Computed values

gaseous Co(CO)(NO)(thf), name: carbonyl(nitrosyl)(tetrahydrofuran)cobalt
functional: binary-encounter-Bethe (BEB) theory on Hartree-Fock orbitals with an ωB97M-V threshold
remark: not checked against measurements; its ionization threshold is unsure; Hartree-Fock's electronic state differs from DFT's, so it's rougher; spin-contaminated
total electron ionization (EI) cross-section maximum: 18.8 Å²
incident electron energy at maximum ionization cross section: 93 eV

gaseous FSO3H, name: fluorosulfonic acid
functional: binary-encounter-Bethe (BEB) theory on G0W0 levels//ωB97X-D3(BJ)
remark: this method missed its lab check
total electron ionization (EI) cross-section maximum: 8.09 Å²

gaseous AsO(OH), name: hydroxooxoarsenic
functional: binary-encounter-Bethe (BEB) theory on Hartree-Fock orbitals with an ωB97M-V threshold
remark: this method missed its lab check
total electron ionization (EI) cross-section maximum: 6.22 Å²

gaseous Hf(NMe2)3(NEtMe), name: tris(dimethylamido)(ethylmethylamido)hafnium
functional: binary-encounter-Bethe (BEB) theory on G0W0 levels//ωB97X-D3(BJ)
remark: not checked against measurements
total electron ionization (EI) cross-section maximum: 43.8 Å²
incident electron energy at maximum ionization cross section: 72 eV

gaseous BH, name: boron monohydride
functional: binary-encounter-Bethe (BEB) theory on Hartree-Fock orbitals with an ωB97M-V threshold
remark: this method missed its lab check
total electron ionization (EI) cross-section maximum: 2.88 Å²

gaseous SiH2Me, name: dihydrido(methyl)silicon
functional: binary-encounter-Bethe (BEB) theory on Hartree-Fock orbitals with an ωB97M-V threshold
remark: this method missed its lab check
total electron ionization (EI) cross-section maximum: 7.33 Å²

gaseous SnCl3, name: tin trichloride
functional: binary-encounter-Bethe (BEB) theory on G0W0 levels//ωB97X-D3(BJ)
remark: this method missed its lab check
total electron ionization (EI) cross-section maximum: 14.0 Å²

gaseous Zr(SiMe3)Cl3, name: trichloro(trimethylsilyl)zirconium
functional: binary-encounter-Bethe (BEB) theory on G0W0 levels//ωB97X-D3(BJ)
remark: not checked against measurements
total electron ionization (EI) cross-section maximum: 28.1 Å²
incident electron energy at maximum ionization cross section: 68 eV

gaseous Si(NMe2)3(OEt), name: tris(dimethylamino)(ethoxy)silane
functional: binary-encounter-Bethe (BEB) theory on Hartree-Fock orbitals with an ωB97M-V threshold
remark: this method missed its lab check
total electron ionization (EI) cross-section maximum: 32.2 Å²

gaseous CoO(OH)2, name: dihydroxooxocobalt
functional: binary-encounter-Bethe (BEB) theory on G0W0 levels//ωB97X-D3(BJ)
remark: not checked against measurements
total electron ionization (EI) cross-section maximum: 8.94 Å²
incident electron energy at maximum ionization cross section: 106 eV

gaseous Al(tBu)2, name: bis(tert-butyl)aluminium
functional: binary-encounter-Bethe (BEB) theory on Hartree-Fock orbitals with an ωB97M-V threshold
remark: this method missed its lab check
total electron ionization (EI) cross-section maximum: 25.1 Å²

gaseous MgI, name: magnesium monoiodide
functional: binary-encounter-Bethe (BEB) theory on G0W0 levels//ωB97X-D3(BJ)
remark: this method missed its lab check
total electron ionization (EI) cross-section maximum: 9.85 Å²